Simulation summary

ZrIrPtZn (I-4m2); r2SCAN meta-GGA; interband contribution to ε2 at 0.5 eV: 10; interband contribution to ε2 at 0.75 eV: 14; interband contribution to ε2 at 1 eV: 14; interband contribution to ε2 at 1.25 eV: 12; interband contribution to ε2 at 1.5 eV: 18; interband contribution to ε2 at 2 eV: 22
orthorhombic CoTe2; r2SCAN meta-GGA; interband contribution to ε2 at 0.5 eV: 46; interband contribution to ε2 at 0.75 eV: 32; interband contribution to ε2 at 1 eV: 20; interband contribution to ε2 at 1.25 eV: 15; interband contribution to ε2 at 1.5 eV: 14; interband contribution to ε2 at 2 eV: 18
V2AuAl (P4/mmm); r2SCAN meta-GGA; interband contribution to ε2 at 3 eV: 20; interband contribution to ε2 at 5 eV: 7.4
BaMg2AgSi (I4mm); r2SCAN meta-GGA; interband contribution to ε2 at 0.5 eV: 8.5; interband contribution to ε2 at 0.75 eV: 19; interband contribution to ε2 at 1 eV: 10; interband contribution to ε2 at 1.25 eV: 12; interband contribution to ε2 at 1.5 eV: 15; interband contribution to ε2 at 2 eV: 22
La6CP2S3 (C2/m); r2SCAN+rVV10; interband contribution to ε2 at 3 eV: 5.1; interband contribution to ε2 at 5 eV: 7.3
Ca2PdZn16 (R3m); r2SCAN meta-GGA; interband contribution to ε2 at 3 eV: 12; interband contribution to ε2 at 5 eV: 4.8
Ti4ZnAlN2 (P-6m2); r2SCAN meta-GGA; interband contribution to ε2 at 0.5 eV: 50; interband contribution to ε2 at 0.75 eV: 44; interband contribution to ε2 at 1 eV: 50; interband contribution to ε2 at 1.25 eV: 34; interband contribution to ε2 at 1.5 eV: 22; interband contribution to ε2 at 2 eV: 17
FeRh6Cu (P4/mmm); r2SCAN meta-GGA; interband contribution to ε2 at 3 eV: 14; interband contribution to ε2 at 5 eV: 4.8
Lu5Ga3O (I4/mcm); r2SCAN meta-GGA; interband contribution to ε2 at 0.5 eV: 17; interband contribution to ε2 at 0.75 eV: 35; interband contribution to ε2 at 1 eV: 44; interband contribution to ε2 at 1.25 eV: 42; interband contribution to ε2 at 1.5 eV: 36; interband contribution to ε2 at 2 eV: 17
La2Ni3PtSn4 (P-4m2); r2SCAN meta-GGA; interband contribution to ε2 at 0.5 eV: 52; interband contribution to ε2 at 0.75 eV: 30; interband contribution to ε2 at 1 eV: 24; interband contribution to ε2 at 1.25 eV: 18; interband contribution to ε2 at 1.5 eV: 16; interband contribution to ε2 at 2 eV: 14
La3Ag2Al4 (C2/m); r2SCAN meta-GGA; interband contribution to ε2 at 3 eV: 10; interband contribution to ε2 at 5 eV: 7.6
La2Cu3InGe4 (P-4m2); r2SCAN meta-GGA; interband contribution to ε2 at 0.5 eV: 46; interband contribution to ε2 at 0.75 eV: 36; interband contribution to ε2 at 1 eV: 28; interband contribution to ε2 at 1.25 eV: 28; interband contribution to ε2 at 1.5 eV: 27; interband contribution to ε2 at 2 eV: 23
Ag2CuGeSe4 (I-4); r2SCAN meta-GGA; interband contribution to ε2 at 0.5 eV: 20; interband contribution to ε2 at 0.75 eV: 9.7; interband contribution to ε2 at 1 eV: 5.6; interband contribution to ε2 at 1.25 eV: 2.5; interband contribution to ε2 at 1.5 eV: 1.3; interband contribution to ε2 at 2 eV: 4.2
Ni4ZnIn (C2/m); r2SCAN meta-GGA; interband contribution to ε2 at 0.5 eV: 55; interband contribution to ε2 at 0.75 eV: 42; interband contribution to ε2 at 1 eV: 30; interband contribution to ε2 at 1.25 eV: 23; interband contribution to ε2 at 1.5 eV: 18; interband contribution to ε2 at 2 eV: 12
La2Mg2Al15 (R-3m); r2SCAN meta-GGA; interband contribution to ε2 at 0.5 eV: 185; interband contribution to ε2 at 0.75 eV: 112; interband contribution to ε2 at 1 eV: 69; interband contribution to ε2 at 1.25 eV: 59; interband contribution to ε2 at 1.5 eV: 48; interband contribution to ε2 at 2 eV: 29
MgCu4Sn (F-43m); r2SCAN meta-GGA; interband contribution to ε2 at 3 eV: 12; interband contribution to ε2 at 5 eV: 6.7